DFT results

formula & case & method & remark & result \\
\hline
amorphous-phase GeSe & reaction Ge-Se + H2 → Ge-H + H-Se of one molecule with one Ge-Se bond, at one 2.4 Å bond picked as typical, with the attacked Ge bonded to 2 Se and 2 Ge, and the leaving Se to 2 Ge at an angle of 96° to the bond & r²SCAN on r²SCAN+rVV10 geometries & the same calculation in r2SCAN+rVV10 missed its lab check on reaction energies; a learned potential made the glass & energy of the product minus that of the free molecule plus the empty glass 1.20 eV \\
the reaction CHCHCHCHC* → CCHCHCHC* + H* on Si-terminated Mo5Si3(110) & - & RPBE//rev-vdW-DF2 & not checked against measurements & reaction energy at infinite separation of the adsorbed species -0.17 eV \\
hydroxylated α-Al$_{2}$O$_{3}$(0001), with 15.3 bridging OH per nm² & reaction O-AlMe(OiPr)* + O → O-Al(OiPr)(CH2)* + OH (hydrogen abstraction by a radical; following O-H* + AlMe2(OiPr) → O-AlMe(OiPr)* + CH4; the grafted Al is bonded to one O and one OH of the surface), 1.37 nm² cell & rev-vdW-DF2//r²SCAN+rVV10 & not checked against measurements & reaction energy from separated reactants to separated products -0.23 eV \\
otherwise clean GaN(10$\bar{1}$0) surface & reaction C2H5* + H* → C2H6(g) (recombinative desorption) at two top atoms that face each other across a trough (Ga-C2H5 and N-H), 1.32 nm² cell & r²SCAN+rVV10 & not checked against measurements & ΔE to the non-interacting products (reaction energy) 1.11 eV; reaction energy ΔE before by-product desorption, products adsorbed 0.70 eV; desorption energy of the gaseous product 0.41 eV \\
otherwise adsorbate-free Ge(001)-(2×1) & reaction SiH2Cl* → SiHCl* + H* (decomposition of an adsorbed fragment; the group's H moves to a surface Ge atom that is bonded to its site, and its Si atom bonds to a surface Ge atom that is bonded to its site) at neighbouring atoms of two dimers in one row (Ge-SiH2Cl and Ge-Cl), 2.56 nm² cell & HSE06-D3(BJ)//r²SCAN+rVV10 & not checked against measurements; a state with two lone dangling bonds may have a lower, spin-polarized form; the reference surface relaxed to a lower form & ΔE$_{rxn}$ 0.27 eV \\
otherwise clean GaAs(110) & reaction H* + H* → H2(g) (recombinative desorption) at two bonded surface atoms (In-H and As-H), 1.35 nm² cell & rev-vdW-DF2//r²SCAN+rVV10 & not checked against measurements & ΔE to the non-interacting products (reaction energy) -0.16 eV; reaction energy ΔE before by-product desorption, products adsorbed -0.21 eV; desorption energy of the gaseous product 0.05 eV \\
amorphous GeS2 & reaction S-S + HBr → S-Br + H-S of one molecule with one S-S bond, at one 2.06 Å bond picked as typical, with the attacked S bonded to 1 S and 1 Ge, and the leaving S to 1 S and 1 Ge at an angle of 102° to the bond & rev-vdW-DF2 on r²SCAN+rVV10 geometries & the same calculation in r2SCAN+rVV10 missed its lab check on reaction energies; a learned potential made the glass & energy of the product minus that of the free molecule plus the empty glass 0.15 eV \\
F loss from SiF$_{4}$* to give SiF$_{3}$* and F* on the Si-terminated (110) facet of Mo$_{3}$Si already carrying 14.8 Si adatoms per nm² & 1.35 nm² cell & RPBE//rev-vdW-DF2 & not checked against measurements; the surface itself rearranges; the layer rearranges into a higher form than its reference, and a lower one may exist; an adsorbed state may be short-lived; the layer has a lower arrangement that the search missed & reaction energy at infinite separation of the adsorbed species -0.38 eV \\
the reaction Al(iPr-amd)(C2H5)2* → Al(iPr-amd)(C2H5)* + C2H5* on Al-terminated NiAl(100) & iPr-amd: N,N'-diisopropylacetamidinate & r²SCAN+rVV10//rev-vdW-DF2 & this method puts whole depositions too far uphill; a bond is so stretched that an adsorbate may be little more than its pieces & reaction energy at infinite separation of the adsorbed species -1.00 eV \\
surface reaction CCHCC* → CCHC* + C* on HfSi(210) terminated by silicon (axes b < c < a) & - & rev-vdW-DF2 & not checked against measurements; the surface itself rearranges & reaction energy at infinite separation of the adsorbed species 0.29 eV \\
clean GaSb(110) surface & etch step (*Sb)2(*SbF)GaF → the surface without it + GaF(g) (GaF leaving; once the site has reacted with 1 F2), 1.58 nm² cell & RPBE//r²SCAN+rVV10 & not checked against measurements; it's only for a move to another site & E$_{rxn}$ to the adsorbed product state 0.48 eV \\
the reaction SiH3Cl* → SiH2Cl* + H* on Ru/Si-terminated CsCl-type RuSi(110) precovered with 6.2 CO per nm² & 0.97 nm² cell & r²SCAN+rVV10//rev-vdW-DF2 & not checked against measurements; it may split as it lands & reaction energy at infinite separation of the adsorbed species -0.40 eV \\
reaction RhCp(CO)2* → Rh(CO)2* + (Cp)* on Rh(100) & - & r²SCAN+rVV10//rev-vdW-DF2 & this method puts whole depositions too far uphill; an adsorbate's ring lies on the surface, and has nearly left its metal & reaction energy at infinite separation of the adsorbed species -0.84 eV \\
surface reaction NiCl$_{2}$(ads) → NiCl(ads) + Cl(ads) on Ni/Si-terminated NiSi(111) initially covered with 2.6 H adatoms per nm² & 1.16 nm² cell & r²SCAN+rVV10//rev-vdW-DF2 & this method puts whole depositions too far uphill; the layer rearranges into a higher form than its reference, and a lower one may exist; it may split as it lands & reaction energy at infinite separation of the adsorbed species -0.20 eV \\
amorphous Si$_{3}$N$_{4}$ with 4.3 × 10¹⁴ F/cm² and 4.3 × 10¹⁴ NH/cm² & etch step (*N)2SiF2 + H(g) → (*N)SiHF2 + *N• (H• breaking the Si-N back bond, from the Si side; once the site has reacted with 1 HF), at a site with one Si that starts bonded to F at 1.58, F at 1.58, N at 1.72 and N at 1.74 Å, whose 1.74 Å bond breaks, 1.16 nm² cell & HSE06-D3(BJ)//r²SCAN+rVV10 & not checked against measurements; its edge-sharing tetrahedra may be unusually reactive; one patch of a glass that a learned potential made; one site of one small amorphous model; the surface is metastable, as it has a lower form & product energy minus the sum of the isolated reactant energies 0.16 eV \\
decomposition of chemisorbed or physisorbed RuF3 to surface-bound RuF2 and F on Al/Ru-terminated RuAl(110) & - & optB88-vdW//rev-vdW-DF2 & this method puts whole depositions too far uphill & reaction energy at infinite separation of the adsorbed species -0.28 eV \\
CH$_{3}$CH$_{2}$OH* dissociation to CH$_{3}$CHOH* + H* on CO/Mo(110) with 10.7 CO species/nm² & 1.12 nm² cell & rev-vdW-DF2 & not checked against measurements; includes a transfer of charge that depends on the cell, and is probably overstated & reaction energy at infinite separation of the adsorbed species 0.04 eV \\
TiBr$_{4}$_ads + H_ads → TiBr$_{3}$_ads + HBr_ads on mixed Si/Ti-terminated C54-TiSi$_{2}$(131) (a < b < c) & - & r²SCAN+rVV10//rev-vdW-DF2 & this method puts whole depositions too far uphill & reaction energy at infinite separation of the adsorbed species 0.80 eV \\
α-cristobalite SiO2(101) with 4.9 single silanols per nm² & reaction O-Ti(C5H5)(NMe2)2* + O3 → O-Ti(NMe2)2(C5H5O3)* (oxidant's insertion; following O-H* + TiCp(NMe2)3 → O-Ti(C5H5)(NMe2)2* + HNMe2; the grafted Ti is bonded to one O of the surface), 1.63 nm² cell & HSE06-D3(BJ)//r²SCAN+rVV10 & not checked against measurements & reaction energy with the separated reactants as the zero of energy, to the product -1.00 eV; E$_{rxn}$ at the most stable site found (product vs. separated reactants) -1.28 eV \\
Si$_{3}$H$_{8}$* → SiH$_{3}$SiHSiH$_{3}$* + H* on the Ni-terminated (100) surface of δ-Ni$_{2}$Si (b < a < c setting) with 5.7 CO/nm² preadsorbed & 1.05 nm² cell & r²SCAN+rVV10//rev-vdW-DF2 & not checked against measurements; the layer rearranges into a higher form than its reference, and a lower one may exist; it may split as it lands; an adsorbate has partly split & reaction energy at infinite separation of the adsorbed species -0.71 eV \\
amorphous Si2N2O with 1.7 NH2, 3.4 OH and 3.4 NH per nm² & etch step (*NH)(*O)SiF2 + HCl(g) → (*NH)SiClF2 + *OH (HCl breaking the Si-O back bond; once the site has reacted with 1 HF), at the Si that starts bonded to F at 1.58, F at 1.60, O at 1.62 and N at 1.68 Å, whose 1.62 Å bond breaks, 1.18 nm² cell & rev-vdW-DF2//r²SCAN+rVV10 & not checked against measurements; its edge-sharing tetrahedra may be unusually reactive; one patch of a glass that a learned potential made; one site of one small amorphous model; the surface is metastable, as it has a lower form & product energy minus the sum of the isolated reactant energies 0.05 eV \\
formation of Al* and I* from AlI* on a Ni$_{2}$Al$_{3}$(10$\bar{1}$1) slab with Al termination & - & optB88-vdW//rev-vdW-DF2 & this method puts whole depositions too far uphill & reaction energy at infinite separation of the adsorbed species -0.46 eV \\
surface reaction Si$_{3}$H$_{8}$(ads) → SiH$_{3}$SiH$_{2}$SiH$_{2}$(ads) + H(ads) on Co/Si-terminated CoSi(100) initially covered with CO at 3.4 per nm² & 1.17 nm² cell & rev-vdW-DF2 & not checked against measurements; it may split as it lands; an adsorbate has partly split & reaction energy at infinite separation of the adsorbed species -0.71 eV \\
2×1-reconstructed Si(100) with each dimer atom terminated by one H & reaction Si-H* + MnCp2 → Si-Mn(C5H5)* + CpH (ligand exchange on a hydrogen-ended surface), 1.18 nm² cell & RPBE//r²SCAN+rVV10 & not checked against measurements; the path was followed in a higher electronic state & ΔE$_{rxn}$ from the separated reactants to the adsorbed products, prior to desorption 0.23 eV; desorption energy of the gaseous product -0.09 eV \\